crystal; symmetry; functional; modulus of rigidity (G) [GPa]; E-modulus [GPa]
orthorhombic Ca₁₄CdZnO₁₆; #47; r2SCAN+U; 79; 195